Calculated properties

Crystal & Space group & Case & Functional & Remark & Bond distance r_Si–O (bond with the largest elongation, ε$_{tensile}$ = 10%) [angstrom] & Bond distance r_Si–O (bond with the largest elongation, ε$_{tensile}$ = 12.5%) [angstrom] & Bond distance r_Si–O (bond with the largest elongation, ε$_{tensile}$ = 15%) [angstrom] & Bond distance r_Si–O (bond with the largest elongation, ε$_{tensile}$ = 17.5%) [angstrom] & Bond distance r_Si–O (bond with the largest elongation, ε$_{tensile}$ = 20%) [angstrom] & Bond distance r_Si–O (bond with the largest elongation, ε$_{tensile}$ = 22.5%) [angstrom] \\
\hline
SiO2 & P3121 & α-quartz structure, in tension along [10-11], other stresses relaxed & r²SCAN & the indices depend on the axes' setting, which may be turned 180° about c from the usual one & 1.635 & 1.649 & 1.666 & 1.686 & 1.709 & 1.735 \\